Simulation summary

- orthorhombic AlNi4La [#65]: r2SCAN meta-GGA average volume per atom 14.6 Å³ per atom
- rhombohedral AcKCl4 [#166]: HSE06 hybrid DFT density 3.500 g/cm3, avg. NN distance r_NN 2.992 angstrom